Computed values

* Ta2Se3(10-1)/cubic HfO2(110): r2SCAN+rVV10 shortest nearest-neighbour distance across the interface 2.11 Å, dipole-induced potential shift at the interface 1.96 eV
* Rh(100)/RbNdO2(10-14): r2SCAN+rVV10 shortest nearest-neighbour distance across the interface 2.08 Å, dipole-induced potential shift at the interface 3.21 eV
* PdCu3(111)/cubic C(111): r2SCAN+rVV10 shortest nearest-neighbour distance across the interface 2.02 Å
* Pt(110)/In2Ge2O7(110): r2SCAN+rVV10 shortest nearest-neighbour distance across the interface 2.10 Å, dipole-induced potential shift at the interface -0.159 eV